Calculated properties

compound & space group & functional & theoretical energy band gap [eV] \\
\hline
tetragonal La₅AgS₈ & I4̄ & HSE06 with spin-orbit coupling & 2.4 \\
triclinic Li₄P₂O₇ & P1̄ & evGW0 & 10.0 \\
orthorhombic Mn₃Co₂RuAs₃ & Amm2 & DFT (r2SCAN) & 0.0 \\
orthorhombic SrV₃O₇ & Pmmn & hybrid DFT (HSE06) & 3.8 \\